Computed values

slab model of the monoclinic ZrO₂ (001) surface (P21/c, free-standing, 6 cation layers), 2×1 supercell, non-passivated, 1 Zn_Zr and 1 V_O in each 54 Å² cell, dopants placed in the interior (middle) layers by r2SCAN+rVV10 (remark: not checked against measurements; the doped film is only metastable) -> average effective coordination number of Zn 4.8, mean Zn–ligand bond length 2.045 Å, average net Bader charge per Zn atom 1.35 e, nearest oxygen vacancy–zinc distance 2.26 Å, mean change of the bond vectors well away from the dopants 0.13 Å